Within LAK on r2SCAN geometries, ZnO:La (P63mc, [La] = 2.6×10²¹ cm⁻³, 6.25% of Zn sites) (periodically repeated neutral dopants, lattice constants fixed at the undoped r2SCAN values, no SOC) (remark: not checked against measurements) is found to have a Fermi level above the conduction band edge (undoped host with as many electrons in jellium) of 1.746 eV.
4H-SiC (P63mc) doped with nitrogen to 3.0×10²¹ cm⁻³ (6.25% of the carbon sites) (dopants: neutral and periodic, site: quasi-cubic, neighbors: 4 Si, lattice: undoped r2SCAN, site symmetry: 3m, SOC: off) was studied in TASK on r2SCAN geometries (remark: not checked against measurements; another form is close in energy, and other methods may prefer it), where its Fermi level above the conduction band edge (undoped host with as many electrons in rigid bands) equals 0.608 eV and its density of states at the Fermi level (undoped host with as many electrons in rigid bands) equals 1.1e+22 per eV per cm³.
β-Ga2O3 (C2/m) with W on 1.67% of the Ga sites (6.3×10²⁰ cm⁻³) (periodic array of neutral dopants, site beside 6 O, at the undoped r2SCAN lattice, site symmetry m, no spin-orbit coupling) was studied in r2SCAN (remark: not checked against measurements; dopant states pin the Fermi level, so the carrier count is an estimate), where its Fermi level above the conduction band edge (undoped host with as many electrons in rigid bands) equals 0.366 eV and its density of states at the Fermi level (undoped host with as many electrons in rigid bands) equals 6.9e+20 per eV per cm³.
Within TASK on r2SCAN geometries, 3C-SiC (space group F-43m) doped with 1.5×10²¹ cm⁻³ Sb occupying 3.12% of the C sites (periodically repeated neutral dopants, lattice constants fixed at the undoped r2SCAN values, no SOC) (remark: not checked against measurements) is found to have a Fermi level above the conduction band edge (undoped host with as many electrons in rigid bands) of 0.688 eV and a density of states at the Fermi level (undoped host with as many electrons in rigid bands) of 3.7e+21 per eV per cm³.
Within LAK on r2SCAN geometries, SnO2 (P42/mnm) with Cl on 3.12% of the O sites (1.7×10²¹ cm⁻³) (periodic array of neutral dopants, at the undoped r2SCAN lattice, site symmetry mm2, no spin-orbit coupling) (remark: not checked against measurements; another form is close in energy, and other methods may prefer it) is found to have a Fermi level above the conduction band edge (undoped host with as many electrons in jellium) of 1.542 eV.
Within LAK on r2SCAN geometries, InP (F-43m) with Te on 3.12% of the P sites (6.1×10²⁰ cm⁻³) (periodic array of neutral dopants, at the undoped r2SCAN+rVV10 lattice, no spin-orbit coupling) (remark: not checked against measurements; the sampled k-points may miss some valleys) is found to have a Fermi level above the conduction band edge (undoped host with as many electrons in jellium) of 0.817 eV.
InGaZnO4 (R3m) with Sc on 25% of the Zn sites (3.1×10²¹ cm⁻³) (crystal with Ga and Zn in separate layers, periodic array of neutral dopants, at the undoped r2SCAN lattice, no spin-orbit coupling) was studied in r2SCAN (remark: not checked against measurements), where its Fermi level above the conduction band edge (undoped host with as many electrons in jellium) equals 1.997 eV.
Within TASK on r2SCAN geometries, ZnO:In (P63mc, [In] = 1.2×10²¹ cm⁻³, 2.78% of Zn sites) (periodically repeated neutral dopants, lattice constants fixed at the undoped r2SCAN values, no SOC) (remark: not checked against measurements) is found to have a Fermi level above the conduction band edge (undoped host with as many electrons in jellium) of 1.150 eV.
Within LAK on r2SCAN geometries, arsenic-doped 4H-SiC (P6_3mc) with [As_Si] = 7.6×10²⁰ cm⁻³ (1.56% of that sublattice) (dopants: neutral and periodic, site: quasi-cubic, neighbors: 4 C, lattice: undoped r2SCAN, site symmetry: 3m, SOC: off) (remark: not checked against measurements; another form is close in energy, and other methods may prefer it) is found to have a Fermi level above the conduction band edge of 0.268 eV.
Within r2SCAN, antimony-doped 4H-SiC (P6_3mc) with [Sb_Si] = 3.8×10²⁰ cm⁻³ (0.781% of that sublattice) (ordered array of neutral impurities on hexagonal (h) sites, 4 nearest-neighbor C, pure host's r2SCAN lattice, local symmetry 3m, spin-orbit coupling neglected) (remark: not checked against measurements; another form is close in energy, and other methods may prefer it) is found to have a Fermi level above the conduction band edge (undoped host with as many electrons in jellium) of 0.212 eV.
SiGe (F-43m) with Bi on 3.7% of the Ge sites (8.7×10²⁰ cm⁻³) (ordered alloy, periodic array of neutral dopants, at the undoped r2SCAN lattice, no spin-orbit coupling) was studied in HSE06 on r2SCAN geometries (remark: not checked against measurements), where its Fermi level above the conduction band edge equals 0.267 eV.
Within LAK on r2SCAN geometries, GaN (P63mc) with Si on 6.25% of the Ga sites (2.7×10²¹ cm⁻³) (periodic array of neutral dopants, at the undoped r2SCAN lattice, no spin-orbit coupling) (remark: not checked against measurements) is found to have a Fermi level above the conduction band edge (undoped host with as many electrons in jellium) of 1.865 eV.
4H-SiC (P63mc) doped with antimony to 1.3×10²¹ cm⁻³ (2.78% of the carbon sites) (ordered array of neutral impurities on hexagonal (h) sites, 4 nearest-neighbor Si, pure host's r2SCAN lattice, local symmetry 3m, spin-orbit coupling neglected) was studied in r2SCAN (remark: not checked against measurements; another form is close in energy, and other methods may prefer it), where its Fermi level above the conduction band edge equals 0.301 eV.
β-Ga2O3 (C2/m) with Hf on 4.17% of the Ga sites (1.6×10²¹ cm⁻³) (periodic array of neutral dopants, site beside 6 O, at the undoped r2SCAN lattice, site symmetry m, no spin-orbit coupling) was studied in LAK on r2SCAN geometries (remark: not checked against measurements), where its Fermi level above the conduction band edge (undoped host with as many electrons in rigid bands) equals 1.339 eV and its density of states at the Fermi level (undoped host with as many electrons in rigid bands) equals 2.3e+21 per eV per cm³.
Within TASK on r2SCAN geometries, 3C-SiC (space group F-43m) doped with 1.5×10²¹ cm⁻³ Te occupying 3.12% of the Si sites (neutral impurities periodically arranged on sites of -43m symmetry, undoped crystal's r2SCAN cell dimensions, no spin-orbit interaction) (remark: not checked against measurements; another form is close in energy, and other methods may prefer it) is found to have a Fermi level above the conduction band edge of 0.974 eV.
heavily phosphorus-doped Si3Ge (P-4m2, doping concentration 7.5 × 10²⁰ cm⁻³, 6.25% of the Ge sublattice) (long-range-ordered alloy, regularly spaced neutral dopants, constrained to the pristine r2SCAN cell, no SO coupling) was studied in LAK on r2SCAN geometries (remark: not checked against measurements; the sampled k-points may miss some valleys), where its Fermi level above the conduction band edge equals 0.372 eV.
Within r2SCAN, 4H-SiC (P63mc) with Sb on 6.25% of the Si sites (3.0×10²¹ cm⁻³) (periodic array of neutral dopants, site beside 4 C (quasi-cubic), at the undoped r2SCAN lattice, site symmetry 3m, no spin-orbit coupling) (remark: not checked against measurements; another form is close in energy, and other methods may prefer it) is found to have a Fermi level above the conduction band edge (undoped host with as many electrons in jellium) of 0.546 eV.
Within HSE06 on r2SCAN geometries, InGaZnO4 (R3m) with Nb on 11.1% of the In sites (1.4×10²¹ cm⁻³) (crystal with Ga and Zn in separate layers, periodic array of neutral dopants, at the undoped r2SCAN lattice, site symmetry m, no spin-orbit coupling) (remark: not checked against measurements; another form is close in energy, and other methods may prefer it) is found to have a Fermi level above the conduction band edge of 1.266 eV.
Within TASK on r2SCAN geometries, Bi-doped Si (Fd-3m, 2.3×10²⁰ cm⁻³, 0.463 at.% substitutional Bi) (periodically repeated neutral dopants, lattice constants fixed at the undoped r2SCAN values, no SOC) (remark: not checked against measurements) is found to have a Fermi level above the conduction band edge (undoped host with as many electrons in rigid bands) of 0.123 eV and a density of states at the Fermi level (undoped host with as many electrons in rigid bands) of 3e+21 per eV per cm³.
Within HSE06 on r2SCAN geometries, As-doped Si (Fd-3m, 7.7×10²⁰ cm⁻³, 1.56 at.% substitutional As) (periodically repeated neutral dopants, lattice constants fixed at the undoped r2SCAN values, no SOC) (remark: not checked against measurements) is found to have a Fermi level above the conduction band edge (undoped host with as many electrons in jellium) of 0.245 eV.
SnO2 (P42/mnm) with Br on 3.12% of the O sites (1.7×10²¹ cm⁻³) (periodic array of neutral dopants, at the undoped r2SCAN lattice, site symmetry m, no spin-orbit coupling) was studied in HSE06 on r2SCAN geometries (remark: not checked against measurements; another form is close in energy, and other methods may prefer it), where its Fermi level above the conduction band edge (undoped host with as many electrons in rigid bands) equals 1.620 eV and its density of states at the Fermi level (undoped host with as many electrons in rigid bands) equals 2.1e+21 per eV per cm³.
Within TASK on r2SCAN geometries, As-substituted 3C-SiC (F-43m, 0.926% of the Si sublattice, dopant concentration 4.5×10²⁰ cm⁻³) (periodically repeated neutral dopants, lattice constants fixed at the undoped r2SCAN values, no SOC) (remark: not checked against measurements) is found to have a Fermi level above the conduction band edge (undoped host with as many electrons in jellium) of 0.325 eV.
Within TASK on r2SCAN geometries, SiGe (space group F-43m) doped with 3.7×10²⁰ cm⁻³ P occupying 1.56% of the Si sublattice (long-range-ordered alloy, regularly spaced neutral dopants, constrained to the pristine r2SCAN cell, no SO coupling) (remark: not checked against measurements) is found to have a Fermi level above the conduction band edge (undoped host with as many electrons in jellium) of 0.148 eV.
GaAs (F-43m) with Se on 1.56% of the As sites (3.4×10²⁰ cm⁻³) (periodic array of neutral dopants, at the undoped r2SCAN lattice, no spin-orbit coupling) was studied in LAK on r2SCAN geometries (remark: not checked against measurements), where its Fermi level above the conduction band edge (undoped host with as many electrons in rigid bands) equals 0.479 eV and its density of states at the Fermi level (undoped host with as many electrons in rigid bands) equals 2.5e+21 per eV per cm³.
InP (F-43m) with 6.25% of the P atoms replaced by Te (1.2×10²¹ cm⁻³) (neutral dopants in a periodic supercell, lattice constants fixed at the undoped r2SCAN+rVV10 values, without SOC) was studied in LAK on r2SCAN geometries (remark: not checked against measurements), where its Fermi level above the conduction band edge (undoped host with as many electrons in rigid bands) equals 0.910 eV and its density of states at the Fermi level (undoped host with as many electrons in rigid bands) equals 8.1e+21 per eV per cm³.
InAs (space group F-43m) doped with 5.6×10²⁰ cm⁻³ Se occupying 3.12% of the As sublattice (neutral dopants in a periodic supercell, lattice constants fixed at the undoped r2SCAN+rVV10 values, without SOC) was studied in TASK on r2SCAN geometries (remark: not checked against measurements; the sampled k-points may miss some valleys), where its Fermi level above the conduction band edge equals 1.263 eV.
Within HSE06 on r2SCAN geometries, phosphorus-doped Si3Ge (space group P-4m2) at a dopant concentration of 1.5×10²¹ cm⁻³ (12.5% of the germanium sites) (long-range-ordered alloy, regularly spaced neutral dopants, constrained to the pristine r2SCAN cell, no SO coupling) (remark: not checked against measurements; the sampled k-points may miss some valleys) is found to have a Fermi level above the conduction band edge of 0.560 eV.
Within r2SCAN, GaAs (space group F-43m) doped with 3.4×10²⁰ cm⁻³ Si occupying 1.56% of the Ga sublattice (periodically repeated neutral dopants, lattice constants fixed at the undoped r2SCAN values, no SOC) (remark: not checked against measurements) is found to have a Fermi level above the conduction band edge (undoped host with as many electrons in rigid bands) of 0.624 eV and a density of states at the Fermi level (undoped host with as many electrons in rigid bands) of 2.4e+21 per eV per cm³.
Within LAK on r2SCAN geometries, P-4m2 Si3Ge with 7.5×10²⁰ Sb atoms/cm³ occupying 6.25% of the Ge positions (long-range-ordered alloy, regularly spaced neutral dopants, constrained to the pristine r2SCAN cell, no SO coupling) (remark: not checked against measurements) is found to have a Fermi level above the conduction band edge (undoped host with as many electrons in rigid bands) of 0.365 eV and a density of states at the Fermi level (undoped host with as many electrons in rigid bands) of 4.4e+21 per eV per cm³.
Bi-substituted 3C-SiC (F-43m, 1.56% of the C sublattice, dopant concentration 7.6×10²⁰ cm⁻³) (periodically repeated neutral dopants, lattice constants fixed at the undoped r2SCAN values, no SOC) was studied in HSE06 on r2SCAN geometries (remark: not checked against measurements), where its Fermi level above the conduction band edge (undoped host with as many electrons in jellium) equals 0.436 eV.
P-4m2 Si3Ge with 1.9×10²⁰ As atoms/cm³ occupying 1.56% of the Ge positions (long-range-ordered alloy, regularly spaced neutral dopants, constrained to the pristine r2SCAN cell, no SO coupling) was studied in TASK on r2SCAN geometries (remark: not checked against measurements), where its Fermi level above the conduction band edge (undoped host with as many electrons in rigid bands) equals 0.267 eV and its density of states at the Fermi level (undoped host with as many electrons in rigid bands) equals 1.8e+21 per eV per cm³.
Within r2SCAN, GaN:Si (P63mc, [Si] = 1.2×10²¹ cm⁻³, 2.78% of Ga sites) (periodically repeated neutral dopants, lattice constants fixed at the undoped r2SCAN values, no SOC) (remark: not checked against measurements) is found to have a Fermi level above the conduction band edge (undoped host with as many electrons in rigid bands) of 1.338 eV and a density of states at the Fermi level (undoped host with as many electrons in rigid bands) of 2e+21 per eV per cm³.